GaP:Mg ([Mg] = 4×10¹³ cm⁻³, ε = +0.42%) | effective-mass theory with HSE06 parameters and dopant level, in ionisation statistics | carrier freeze-out temperature 58.1 K